Calculated properties

r2SCAN meta-GGA gives Zr2Mn3Ni4 (C2/m) a 4d-projected electron count per Zr site in the occupied bands of 3.2, a band center ε_4d − EF of occupied Zr states of -2.39 eV, a 3d-projected electron count per Mn site in the occupied bands of 5.7, a band center ε_3d − EF of occupied Mn states of -3.12 eV, a 3d-projected electron count per Ni site in the occupied bands of 8.8 and a band center ε_3d − EF of occupied Ni states of -2.05 eV.